First-principles data

compound, space group, case, theory, remark, result, lab value
Na3WO3F3, R3, -, r2SCAN meta-GGA, -, mean electron mass 2.79 electron masses, -
beta-Sn3N4, P63/m, -, HSE06 hybrid DFT, -, density 5.920 g/cm³; mean distance to the nearest neighbour 2.024 Å; lattice constant a 8.829 Å; lattice constant c 3.425 Å; mean distance from Sn to its 4 nearest neighbours 2.032 Å, "Sn3N4 (γ, spinel, Fd-3m): density = 7.42 g/cm³"
Ca2SCl2, R-3m, "2D slab, thickness of 2 layers", sX-LDA, -, calculated smallest direct gap 4.981 eV, -
LaMnAl11, P-1, "Zn_Al (next to 10 Al), 1 out of 22", r²SCAN+rVV10, -, density of states within about 0.4 eV of the Fermi level 0.428 states/eV per atom, -
Ca3Ag3AsSb2, P-62m, -, SCAN+rVV10, -, volume 23 Å³ per atom, -
Li2ReI6, P-31m, -, DFT-LDA, not the ground state, net moment 0.3 μB per atom, -
KNaPdSe2(110) slab, Cmc21, 3.6 Å thick film, DFT (PBEsol), -, mean distance to the nearest neighbour 2.596 Å; distance between the film's outermost nuclei 3.980 Å; shortest distance between two atoms 2.337 Å, -
Ti2SnN, P63/mmc, "As_Sn, 1 out of 8", PET-OMAD-S (machine-learned potential), -, substitution energy -0.2 eV, -